Within r2SCAN meta-GGA, beryllium on the tin site (Be_Sn) in Cu3Sn (P63/mmc) (substituted fraction x = 1/6) is found to have a lattice parameter a of 5.421 Å, a cell length c of 4.254 Å, an avg. dopant–NN distance (12 neighbors) of 2.564 Å and a volumetric strain based on volume per atom of -3.596 %.

AgNi5Te8 (I-4m2) was studied in SCAN+rVV10, where its density of states within about 0.4 eV of the Fermi energy equals 0.610 states/eV per atom.

Within revTPSS, MgBe2Se3(010) (Cc) (film thickness 11.5 Å) is found to have a calculated band gap of 2.9 eV.

Within DFT (PBEsol), MnCoPd3Ni3 (P4mm) is found to have a density of states within about 0.4 eV of the Fermi energy of 1.171 states/eV per atom, a spin polarization ratio near the Fermi energy of -46.66 % and a largest atomic spin magnetic moment of 3.479 μ_B.

Hg4Sr3ZnO8 (R-3m) was studied in DFT (PBEsol), where its bulk modulus K equals 70 GPa.

Ti2Ru3Al(110) (P4/mmm) (film thickness 8.6 Å) was studied in DFT (PBEsol), where its surface energy per unit area equals 2.7 J m⁻².

Within r2SCAN meta-GGA, arsenic on the tin site (As_Sn) in Nb6MoSn (Pm-3) (substituted fraction x = 1/4) is found to have a substitution energy E_sub of -0.7 eV.

Ca2RhAgN (P4/mmm) was studied in r2SCAN+SOC, where its atomic volume equals 19 Å3/atom.

Pd2InAl (P4/mmm) was studied in PET-OMat-S (machine-learned potential), where its atomic volume equals 16 Å3/atom.

Within mBEEF, WSi(001) (P4/nmm) (film thickness 11.2 Å) is found to have a vacuum work function of 4.1 eV.

Within optB86b-vdW, a neutral Ga vacancy (site 5 of 5) in In2Ga5Sb7 (P1) (28-atom cell, from the pure elements) (remark: doubtful: it includes the strain energy of another functional's geometry) is found to have a ΔE_f of 1.7 eV.

Within BEEF-vdW, neutral interstitial germanium (Ge_i) in MgLa2Ni4Ge3 (P-4m2) (30-atom simulation cell) (remark: doubtful: a label or description may not fit the structure that was computed) is found to have a density of states within about 0.4 eV of the Fermi energy of 0.631 states/eV per atom.

Within DFT-LDA, a neutral vanadium vacancy (Vac_V) in VCr4Al (F-43m) (24-atom host supercell, chemical potentials taken from the elemental phases) is found to have a ΔE_f of 4.8 eV.

A neutral iridium antisite on the zirconium site (Ir_Zr) (15-fold site) in Zr10IrSb5 (C2) (32-atom simulation cell) was studied in r2SCAN+SOC, where its density of states within about 0.4 eV of the Fermi energy equals 0.707 states/eV per atom.

BaCa3O4 (Pm-3m) was studied in SevenNet-0 (machine-learned potential), where its bulk modulus K equals 92 GPa.

HfZr4C4 (I4/m) was studied in r2SCAN meta-GGA, where its atomic volume equals 14 Å3/atom.

Within HSE06 hybrid DFT, zinc on the silver site (Zn_Ag) in Au5Ag (P-6m2) (substituted fraction x = 1/4) (remark: doubtful) is found to have a substitution energy E_sub of -0.4 eV.

W2SeTe3 (P21/m) was studied in r2SCAN+rVV10, where its CBM effective mass equals 0.52 mₑ.

Cr3Ni12Zn (P4/mmm) was studied in DFT-LDA (remark: doubtful: it includes the strain energy of another functional's geometry), where its heat of formation equals 0.0 eV per atom.

Within optB86b-vdW, nitrogen on the oxygen site (N_O) (next to 1 W) in h-WO3 (P63/mcm) (substituted fraction x = 1/18) (remark: doubtful: it includes the strain energy of another functional's geometry) is found to have a substitution energy E_sub of 4.9 eV.

Within DFT (PBEsol), Ca3Zn2As4 (C2/m) is found to have a heat of formation of -0.8 eV per atom.

Ge14Sb2Se19 (P1) (near pair) was studied in rVV10, where its density of states within about 0.4 eV of the Fermi energy equals 0.371 states/eV per atom.

Ta6NbCo6(10-11) (R-3m) (film thickness 8.4 Å) was studied in DFT (PBEsol), where its average nearest-neighbor distance equals 2.482 Å, its vertical distance between the film's topmost and bottommost nuclei equals 7.557 Å and its shortest interatomic distance equals 2.339 Å.

Within r2SCAN meta-GGA, Ba2IrPdIn4(010) (Amm2) (film thickness 9.0 Å) is found to have a vacuum work function of 3.3 eV.